First-principles data

- orthorhombic CsBiF4 [Cmcm]: r2SCAN meta-GGA valence-band separation Ev1 − Ev2 1.48 eV
- cubic KSr4Sb3O12 [Im-3m]: r2SCAN meta-GGA n-type DOS effective mass 0.41 m₀, effective density of states at the conduction band edge at 300 K 6.5e+18 cm⁻³, CB1–CB2 separation 2.52 eV, hole mass 2.2 m₀, hole density-of-states effective mass 6.3 m₀, effective DOS Nv (T = 300 K) 4e+20 cm⁻³